According to ωB97M-V/SMD//B3LYP-D4 with 12 explicit outer waters, the ligand substitution reaction [Ga(H2O)6]³⁺ + NH2OH → [Ga(NH2OH)(H2O)5]³⁺ + H2O in water (ligand, in any protonation state: hydroxylamine) (remark: this method missed its lab check; the method's mean absolute error on like measurements is 1.8 log units) has a log10 of the binding constant at 25 °C of 2.8 and a standard Gibbs energy of reaction at 25 °C of -16.0 kJ/mol.
At the LAK + Boltzmann transport level, fcc Ir(100) with one adsorbed Si atom per cell (118 Å² surface cell) (remark: the same calculation in r2SCAN missed its lab check) shows a diffuseness 1 - p of electron scattering (share of drift momentum lost, 0 if specular) of 0.411, an added resistivity times thickness per surface of a thick film of 3.09 μΩ cm nm, a diffuse-scattering cross-section per defect of 17.2 Å² and a rise in resistivity times thickness over the clean surface's, scaled to one defect per nm² of 1.29 μΩ cm nm.
According to HSE06-D3(BJ)//r2SCAN+rVV10, the etch step (*Si)2(*SiH)SnF + HF(g) + H2O(g) → (*Si)2SnF2 + *SiH2 + H2O(g) (HF breaking the Sn-Si dimer bond, with H2O as the proton's relay; Sn in place of the reacting Si atom) on Si(100)-(2×1), with one H on each dimer atom (1.18 nm² cell) (remark: its k-points omit Γ, so the gap may be too wide) has a lowest unoccupied level of the slab (after the step, with any gaseous product gone, relative to vacuum) of -3.88 eV.
At the transition-state theory on optB88-vdW//r2SCAN+rVV10 level, aniline adsorbed on clean RuO2(110) (1.18 nm² cell) (remark: not checked against measurements; its electronic state is in doubt; r2SCAN+rVV10's magnetism here may be an artefact) shows a Arrhenius activation energy of molecular desorption (250 °C) of 2.35 eV, a log10 of the rate constant of molecular desorption in s⁻¹ (150 °C) of -9.4, a log10 of the rate constant of molecular desorption in s⁻¹ (250 °C) of -4.0, a log10 of the rate constant of molecular desorption in s⁻¹ (350 °C) of -0.4 and a log10 of the rate constant of molecular desorption in s⁻¹ (450 °C) of 2.2.
At the ωB97M-V//ωB97X-D3(BJ) level, the separation of Pt(CO)⁺ into Pt⁺ and CO fragments in vacuum (remark: not checked against measurements; unsure, as CCSD(T) disagrees; includes a large, rough spin-orbit shift) shows a dissociation energy at 0 K of 2.31 eV.
According to PBEsol ΔSCF on r2SCAN+rVV10 geometries, a Ru atom (bonded to 8 C, and to Mo of the surface) of intact adsorbed RuCpEt(CO)2 on clean Mo(110) surface (coverage 0.89 per nm²) (remark: not checked against measurements; less sure for a transition metal in a compound) has a core-level Ru 3d5/2 binding-energy shift (relative to Ru bonded to 8 C in gaseous RuCpEt(CO)2, after adding the adsorbate-free surface's work function) of -1.85 eV.
At the ωB97M(2) with measured sublimation enthalpies and rev-vdW-DF2's formation energy of the solid level, the reaction Sc(MeCp)3(g) + 3 AlH3(N(CH3)3)(g) → Al3Sc(s) + 3 cyclo[C(CH2)CHCHCHCH](g) + 3 N(CH3)3(g) + 6 H2(g) (remark: the same calculation in ωB97M-V missed its lab check) shows a reaction enthalpy at 298 K of 5.98 eV.
At the r2SCAN on HSE06 geometries level, Al_Si in α-quartz SiO2 (charge +1, spin 1, about C2 symmetry, nucleus: Si with 4 O at 1.60 to 1.61 Å, 3.73 Å from the atom with the most spin, mean of 2 alike) (remark: HSE06, which gave the structure, may spread the hole too far) shows a net spin on the atom (in its Voronoi cell) of -0.002 electrons.
At the rev-vdW-DF2 level, CH2CHCHC* dissociation to CHCHCHC* + H* on the (110) face of the γ phase of TiAl, Al-terminated shows a C-H distance in the transition state (breaking bond) of 1.60 Å, a magnitude of the transition state's imaginary frequency (rigid slab) of 748 cm-1, a net Bader charge on the adsorbate in the transition state of -3.18 e and a zero-point correction to the forward barrier of -0.16 eV.
At the r2SCAN+rVV10 level, Cl-adsorbed TiN(100) (θ = 2.8 Cl/nm², initially adsorbate-free surface) (0.71 nm² cell) shows a mean Bader charge before the modification (surface Ti bonded to 1 Cl of the added atoms) of 1.84 e, a mean Bader charge after the modification (surface Ti bonded to 1 Cl of the added atoms) of 1.97 e, a mean length of the intact back bonds to N before the modification (surface Ti bonded to 1 Cl of the added atoms) of 2.092 Å and a mean length of the intact back bonds to N after the modification (surface Ti bonded to 1 Cl of the added atoms) of 2.152 Å.
According to RPBE//rev-vdW-DF2, *Si3H8 → *SiH3SiH2 + *SiH3 on NiSi(111) (Ni/Si-terminated, Si precoverage 2.6 nm⁻²) (1.16 nm² cell) (remark: DFT didn't follow the whole path; the reactant is unbound in this method, so this means little) has an activation barrier from the adsorbed reactant of 1.07 eV.
According to one-shot HSE06 on r2SCAN+rVV10 orbitals and geometries, a free-standing (011) slab of nonpolar orthorhombic (Pbcn) Hf0.5Zr0.5O2 with 5 cation layers (indexed on a 4.9 × 5.7 × 5.2 Å cell, Hf and Zr in alternate planes, bare) (remark: not checked against measurements; it may have no barrier to the lower form; only metastable; the k-mesh can miss a band edge) has an ionisation energy (face with the higher vacuum level) of 7.50 eV, an ionisation energy (face with the lower vacuum level) of 7.21 eV, an electron affinity (face with the higher vacuum level) of 1.89 eV, an electron affinity (face with the lower vacuum level) of 1.60 eV and a computed band gap (counting any surface states) of 5.61 eV.
According to transition-state theory on ωB97M(2)//PBE0-D3(BJ) with Lindemann falloff, the gas-phase reaction CH3C(CH2)OH → CH3CCH + H2O (remark: the same calculation in ωB97M-V missed its lab check on main-group rates) has a log10 of the rate constant in s⁻¹ (300 °C, in 100 Pa of N2) of -16.5.
According to DFT-r2SCAN, an O atom (bonded to 4 Zn; 3.21 Å from the defect) at interstitial H (charge -1; as a hydroxyl; nearest metals Zn at 2.5 Å, Zn at 2.5 Å, Zn at 2.6 Å, Zn at 2.6 Å and Zn at 3.1 Å) in amorphous Ga-Zn oxide (Ga:Zn = 1:5) (remark: such values missed their lab check; a learned potential made the glass; metals trap two of the electrons, and in HSE06 such forms are almost never as stable as charge +1; includes a lasting rearrangement of the glass) has a quadrupole coupling C_Q of ¹⁷O of 2.55 MHz and a field-gradient asymmetry η of 0.40.
At the RPBE//r2SCAN+rVV10 level, the reaction SiH2(g) + H* → SiH3* (insertion in a surface bond) at a surface C atom at a step's edge on H-covered 4H-SiC(0001) with bilayer steps (2.62 nm² cell) (remark: not checked against measurements; a barrierless path may exist) shows an activation barrier (from the adsorbed state) of 0.73 eV, a reverse barrier of 2.55 eV and an overall barrier (largest rise from any state to a later one) of 0.90 eV.
At the r2SCAN+rVV10 level, a (11-20) slab in vacuum with 6 cation layers cleaved from bulk wurtzite ZnO (space group P6_3mc) (bare) (remark: the same calculation in HSE06 missed its lab check; the k-mesh can miss a band edge) shows an ionisation energy (from the bulk band edge, mean of both faces) of 6.30 eV.
According to CCSD(T)//ωB97X-D3(BJ), the gas-phase dissociative ionization e⁻ + InCpMe → InCp⁺ + CH3 + 2 e⁻ (remark: not checked against measurements) has a thermochemical threshold energy at 0 K of 8.03 eV.
At the DFT-r2SCAN level, an O atom (bonded to 3 In and 1 Zn; 3.58 Å from the defect) at an O vacancy holding two H (charge 0; as two H on metals; the missing O was bonded to 2 In and 1 Zn; nearest metals In at 2.1 Å, In at 2.1 Å, Zn at 2.2 Å, In at 3.2 Å and Zn at 3.2 Å) in amorphous In-Ga-Zn oxide (In:Ga:Zn = 5:1:3) (remark: not checked against measurements; a learned potential made the glass; with the core hole its sign may differ) shows an initial-state O 1s binding-energy shift (relative to its element's mean in the defect-free film) of -0.08 eV and an initial-state O 1s binding-energy shift (relative to the same atom without the defect) of -0.17 eV.
At the r2SCAN with semicore states level, an O atom (bonded to 3 Ga at 1.89 to 1.92 Å) in a-InGaZnO (In:Ga:Zn = 2:3:1) (defect-free, quenched sample 1) (remark: such values missed their lab check; a learned potential made the glass) shows a quadrupole coupling C_Q of ¹⁷O of 5.89 MHz.
According to ωB97M-V//ωB97X-D3(BJ), the gas-phase ion-pair formation e⁻ + Mo(NtBu)2(NH2)2 → Mo(NtBu)2(NH2)⁺ + NH2⁻ + e⁻ (remark: not checked against measurements) has a thermochemical threshold energy at 0 K of 9.60 eV.
According to optB88-vdW//rev-vdW-DF2, the reaction NbF5* + SiCl3* → NbF4* + SiCl3F* on the Si-terminated NbSi2(10-12) surface (remark: the same calculation in rev-vdW-DF2 missed its lab check; further bonds break past the saddle) has an activation barrier from the separately adsorbed reactants of 0.43 eV.
According to r2SCAN+rVV10, a freestanding HfO2 membrane with (110) faces and 6 cation layers, derived from the tetragonal P42/nmc polymorph (indexed on a 3.6 × 3.6 × 5.2 Å cell, at -1.5% biaxial strain, bare) (remark: not checked against measurements; it may have no barrier to the lower form; only metastable) has a surface energy (mean of both faces, relative to the equally strained crystal) of 2.18 J/m², an energy relative to the bulk monoclinic (P21/c) phase without strain of 723.2 meV per cation, an energy above the lowest structure found for this film of 121 meV per cation and a magnitude of the difference between its faces' vacuum levels of 0.01 eV.
According to optB88-vdW//rev-vdW-DF2, the surface reaction CH2C(O)CHO_ads → CH2C(O)CO_ads + H_ads on single-crystal Cu(111) (remark: the same calculation in rev-vdW-DF2 missed its lab check) has an activation barrier from the adsorbed reactant of 1.04 eV.
At the scalar-relativistic ωB97M-V level, a pair of neutral Zr and Sb atoms in vacuum (lowest electronic state found, head-on collision, by centre-of-mass energy) (remark: not checked against measurements) shows a distance of closest approach (at 1000 eV) of 0.702 Å and a distance of closest approach (at 3000 eV) of 0.4967 Å.